Task: estimate the a learned potential, on a structure that the potential relaxed and DFT didn't result for orthorhombic W₂Ir₃B₅ (Amm2, no. 38).
Answer: MLIP-relaxed volume (no DFT relaxation) 10.71 Å³ per atom, energy of formation ΔEf from a machine-learned interatomic potential at the geometry optimized with that potential rather than DFT -0.134 eV atom⁻¹ and energy relative to competing phases from a machine-learning potential, on a geometry optimized with the potential but not with DFT 197 meV atom⁻¹